First-principles data

Calculations on tetragonal SrCa2Ru4Si4 (I4mm) with r2SCAN yield a rigidity modulus of 46 GPa and an E of 111 GPa.